Bi1 Ge1 Sc1 Te4, neutral V(Te) center (next to 3 Ge and 3 Sc) in a sheet, 28-atom supercell by GGA-PBEsol -> calculated widest DOS gap near the Fermi level EF 0.670 eV, calculated highest occupied to lowest unoccupied eigenvalue gap 0.670 eV
TaWS3Se in P3m1, Nb substituting for Ta, 11.1% Nb by PBE+D3(BJ) -> lattice constant a 3.256 Å, cell parameter along the c axis 12.24 Å
monoclinic S7 Se1 Sn3 Ti1 in Cm by r2SCAN+D3(BJ) -> calculated Eg 0.68 eV
ZB gallium(III) arsenide, Sn(As) center, 1 out of 16 by GGA-PBEsol (remark: doubtful) -> energy of substitution 1.38 eV
trigonal C1 N2 Ti3 in P3̄m1, O(N) center, 1 out of 8 by GGA-PBE -> energy of substitution -1.72 eV
rhombohedral Ga3 In2 P5 in R3m by GGA-PBEsol -> atomic volume 22.2 A^3/atom
cubic Se3 Te1 Zn4 in P4̄3m by PET-MAD-S 1.6 (machine-learned potential) -> bulk modulus 56 GPa
W2Mo2Se7Te in Cm, Bi substituting for Te, 1 in 4 by r²SCAN -> total magnetization of the cell 1 μB, maximum site-projected spin moment 0.169 μB
trigonal Cu3 In2 Li1 in P3̄m1, Ag(Cu) center (site 1 of 4), 5.56% Ag doping by GGA-PBEsol -> near-Fermi-level density of states (DOS, window half-width ≈ 0.4 eV) 0.388 states/eV per atom
(112̄0)-oriented hexagonal elemental mercury surface in P6/mmm, 11.2-Å-thick slab by GGA-PBE -> surface energy 0.10 J m-2
SiGe in Pmma, (001) surface, 22.4 Å film, hydrogen-capped by GGA-PBE -> electron affinity χ 3.83 eV
rhombohedral Al2 As1 P1 in R3m by PET-OMAD-S+D3(BJ) (machine-learned potential) -> atomic volume 21.1 A^3/atom
(112̄0)-oriented hexagonal Cu1 Ni1 surface in P6̄m2, 7.4-Å-thick slab by GGA-PBEsol (remark: doubtful) -> magnetic moment 0.19 μB per atom
orthorhombic Li1 Mg1 O4 V1 in Cmcm, neutral Mg(V) center, supercell size: 28 atoms, reference: pure elements by GGA-PBEsol -> energy of formation 8.52 eV
TiNbGe4 in Amm2, (010) surface, 3.7 Å film by GGA-PBE -> near-Fermi-level density of states (DOS, window half-width ≈ 0.2 eV) 0.735 states/eV per atom
rhombohedral Co1 Cu1 Si4 in R3̄m by GGA-PBEsol -> atomic volume 13.4 A^3/atom
(100)-oriented orthorhombic N2 V1 W1 surface in Imm2, 8.5-Å-thick slab by GGA-PBE -> avg. NN distance rNN 2.059 Å, slab thickness between the outermost nuclei 6.881 Å, shortest interatomic distance d_min 1.974 Å
monoclinic Cu1 Ga1 O8 W2 in P2, N(O) center (site 3 of 4), 3.12% N doping by r²SCAN -> total magnetization of the cell 1 μB, maximum site-projected spin moment 0.313 μB
(110)-oriented tetragonal Ge2 Si2 V1 W1 surface in P4/mmm, 6.8-Å-thick slab by PET-OMAD-S (machine-learned potential) -> surface energy 1.96 J m-2
CoCu in Pmmn by GGA-PBEsol -> atomic volume 10.8 A^3/atom
trigonal Al5 In1 N6 in P3m1, Si(Al) center (site 3 of 5), 1 out of 20 by GGA-PBE (remark: doubtful: it includes the strain energy of another functional's geometry) -> energy of substitution 1.89 eV
Li4PdCdIn2 in R3m, neutral Cd vacancy, 32-atom cell by LAK -> near-Fermi-level density of states (DOS, window half-width ≈ 0.4 eV) 0.318 states/eV per atom
half-Heusler yttrium platinum antimonide by r²SCAN -> formation enthalpy -1.37 eV atom⁻¹
(112̄0)-oriented hexagonal Ca1 Cu1 P1 surface in P6₃/mmc, 4.0-Å-thick slab by rev-vdW-DF2 -> valence band maximum below the vacuum level 4.07 eV